Compound; Space group; Case; Functional; Remark; Density of states within about 0.2 eV of the Fermi level [states/eV per atom]
ScIrAl; P-62m; -; DFT-LDA; -; 0.659
RuP (ruthenium monophosphide); Pnma; -; DFT-LDA; -; 0.567
Zr5In2N3; R-3m; on the lattice of Ti5In2N3; r2SCAN meta-GGA; -; 0.319
Rh2RuAl4; R3m; +2% biaxial strain in the (0001) plane, other dimensions held; DFT (PBEsol); doubtful: the average over energy may be far from the value at the Fermi level itself, and can even change the other way; 0.695